Simulation summary

| Crystal | System | Method | Remark | Result |
|---|---|---|---|---|
| amorphous In-Ga-Zn oxide (In:Ga:Zn = 1:1:2) | defect-free | LAK on r2SCAN geometries | such values missed their lab check; a learned potential made the glass | mean size of the quadrupole coupling C_Q of ⁶⁷Zn (highest of 6 quenched samples) 24.0 MHz; scatter (1σ) of the mean size of the quadrupole coupling C_Q of ⁶⁷Zn (over 6 quenched samples) 1.3 MHz; mean size of the quadrupole coupling C_Q of ⁷¹Ga (mean over 6 quenched samples) 15.6 MHz; mean size of the quadrupole coupling C_Q of ⁷¹Ga (lowest of 6 quenched samples) 13.4 MHz; mean size of the quadrupole coupling C_Q of ⁷¹Ga (highest of 6 quenched samples) 17.0 MHz; scatter (1σ) of the mean size of the quadrupole coupling C_Q of ⁷¹Ga (over 6 quenched samples) 1.3 MHz |
| non-crystalline In–Ga–Zn oxide with [In]:[Ga]:[Zn] = 5:1:3 | 24 Zn atoms, pristine structure from quench run 3 | LAK on r2SCAN geometries | such values missed their lab check; a learned potential made the glass | mean absolute ⁶⁷Zn quadrupolar coupling constant C_Q over all sites 19.9 MHz; average magnitude of C_Q(⁶⁷Zn) for the 20 Zn atoms bonded to 4 O 20.7 MHz; average magnitude of C_Q(⁶⁷Zn) for the 4 Zn atoms bonded to 5 O 15.6 MHz |
| amorphous indium zinc oxide with an atomic In:Zn ratio of 2:1 | 24 Zn atoms, pristine structure from quench run 2 | HSE06 on r2SCAN geometries | such values missed their lab check; a learned potential made the glass | mean absolute ⁶⁷Zn quadrupolar coupling constant C_Q over all sites 20.1 MHz; average magnitude of C_Q(⁶⁷Zn) for the 21 Zn atoms bonded to 4 O 21.6 MHz; average magnitude of C_Q(⁶⁷Zn) for the 3 Zn atoms bonded to 5 O 10.2 MHz |
| non-crystalline In–Ga–Zn oxide with [In]:[Ga]:[Zn] = 2:1:2 | 28 Zn atoms, pristine structure from quench run 4 | HSE06 on r2SCAN geometries | such values missed their lab check; a learned potential made the glass | mean absolute ⁶⁷Zn quadrupolar coupling constant C_Q over all sites 22.1 MHz; average magnitude of C_Q(⁶⁷Zn) for the 22 Zn atoms bonded to 4 O 22.4 MHz; average magnitude of C_Q(⁶⁷Zn) for the 5 Zn atoms bonded to 5 O 19.6 MHz |
| non-crystalline InGaZnO4 formed by cooling at 3 kelvin per picosecond | 24 Zn atoms, pristine structure from quench run 2 | LAK on r2SCAN geometries | such values missed their lab check; a learned potential made the glass | mean absolute ⁶⁷Zn quadrupolar coupling constant C_Q over all sites 20.9 MHz; average magnitude of C_Q(⁶⁷Zn) for the 20 Zn atoms bonded to 4 O 20.4 MHz; average magnitude of C_Q(⁶⁷Zn) for the 4 Zn atoms bonded to 5 O 23.8 MHz |
| amorphous indium zinc oxide with an atomic In:Zn ratio of 1:1 | 36 Zn atoms, pristine structure from quench run 3 | HSE06 on r2SCAN geometries | such values missed their lab check; a learned potential made the glass | mean absolute ⁶⁷Zn quadrupolar coupling constant C_Q over all sites 19.4 MHz; average magnitude of C_Q(⁶⁷Zn) for the 26 Zn atoms bonded to 4 O 20.8 MHz; average magnitude of C_Q(⁶⁷Zn) for the 10 Zn atoms bonded to 5 O 16.0 MHz |
| non-crystalline In–Ga–Zn oxide with [In]:[Ga]:[Zn] = 4:2:3 | 24 Zn atoms, pristine structure from quench run 5 | HSE06 on r2SCAN geometries | such values missed their lab check; a learned potential made the glass | mean absolute ⁶⁷Zn quadrupolar coupling constant C_Q over all sites 21.4 MHz; average magnitude of C_Q(⁶⁷Zn) for the 19 Zn atoms bonded to 4 O 21.9 MHz; average magnitude of C_Q(⁶⁷Zn) for the 5 Zn atoms bonded to 5 O 19.4 MHz |
| non-crystalline In–Ga–Zn oxide with [In]:[Ga]:[Zn] = 2:2:1 | 14 Zn atoms, pristine structure from quench run 1 | HSE06 on r2SCAN geometries | such values missed their lab check; a learned potential made the glass | mean absolute ⁶⁷Zn quadrupolar coupling constant C_Q over all sites 21.4 MHz; average magnitude of C_Q(⁶⁷Zn) for the 11 Zn atoms bonded to 4 O 23.7 MHz; average magnitude of C_Q(⁶⁷Zn) for the 3 Zn atoms bonded to 5 O 12.7 MHz |